First-principles data

TmCrGe in P-6
functional: r2SCAN
remark: 4f moments left out; the magnetic order is undecided
maximum on-site magnetic moment: 3.54 μB
saturation magnetisation μ_0M_s: 0.00 T
modulus of the electron spin polarization P(E<sub>F</sub>): 0.00 %
energy of the lowest non-ferromagnetic order relative to the ferromagnetic state: -304 meV per magnetic atom

ScFe in R-3m
functional: r2SCAN
maximum on-site magnetic moment: 2.55 μB
saturation magnetisation μ_0M_s: 0.57 T
modulus of the electron spin polarization P(E<sub>F</sub>): 13 %
energy of the lowest non-ferromagnetic order relative to the ferromagnetic state: 30 meV per magnetic atom

CuGa<sub>3</sub>P<sub>2</sub>S<sub>2</sub> in P-4m2, light: 638, lifetime: 1, gap: HSE06, bands: semilocal
functional: AMSET (on r²SCAN's bands)
electron mobility in the cell: 745.9 cm²/(V s)
hole mobility in the cell: 64.3 cm²/(V s)

TlBiTe<sub>2</sub> (thallium bismuth ditelluride) in R-3m, (10-14) facet
functional: r2SCAN
surface energy γ: 0.2 J/m²

MnSi<sub>2</sub> (manganese disilicide) in C2/m
functional: r2SCAN
atomic volume: 12 Å³ per atom

Cr<sub>5</sub>Mn<sub>4</sub>FeH<sub>10</sub> in P4/m, (100) facet
functional: r2SCAN
surface energy γ: 1.6 J/m²

SiB2CS2 in P3m1
functional: r2SCAN
calculated electronic band gap: 1.9 eV

Zn<sub>3</sub>ZrS<sub>5</sub> in Pmn2<sub>1</sub>
functional: PET-MAD, harmonic, on a structure that the potential relaxed and DFT didn't
wavenumber of the lowest-lying q = 0 optical phonon computed with an ML potential (negative for an unstable mode): 10 cm⁻¹
highest Γ-point phonon frequency without LO-TO splitting (machine-learning potential): 396 cm⁻¹
lowest phonon frequency at cell-doubling wavevectors from a machine-learning potential (negative if imaginary): 5 cm⁻¹
largest imaginary phonon frequency from a machine-learning potential (given as negative, 0 if none): 0 cm⁻¹
highest phonon frequency from a machine-learned interatomic potential: 397 cm⁻¹
first moment of the normalised phonon DOS from a machine-learned potential: 211 cm⁻¹

beta-ytterbium orthoborate
functional: HSE06
calculated electronic band gap: 4.5 eV

Na4SrLa3Ta2V6O24 in R32, bands: r2scan, kelvin: 600
functional: r²SCAN+DMFT on the frontier bands at 600 K, paramagnetic
PM-phase bandgap E<sub>g</sub> with the frontier bands treated in DMFT: 0.0 eV
paramagnetic-state persistent on-site moment (one Cartesian component) from dynamical mean-field theory on the frontier bands: 0.5 μB

Ca<sub>3</sub>As<sub>2</sub> (tricalcium diarsenide) in Cmcm
functional: r2SCAN
density: 3.15 g cm⁻³
cohesive energy: 3.72 eV/atom
observed: Ca3As2 (phase not stated): density 3.031 g/cm³ (298 K)

GeW<sub>2</sub>O<sub>7</sub> in P-1
functional: r2SCAN
E<sub>form</sub>: -2.1 eV/atom

CsTaS<sub>4</sub> in Cc
functional: HSE06
E<sub>form</sub>: -1.1 eV/atom

Cs2SnI4Cl2 in C2/m
functional: r2SCAN
bulk modulus: 9 GPa

AlB in P2/m
functional: r2SCAN
magnetic moment: 0.0 μB per atom

Sr2N2S in P42/mmc
functional: r2SCAN
G-modulus: 36 GPa
Young's modulus E: 90 GPa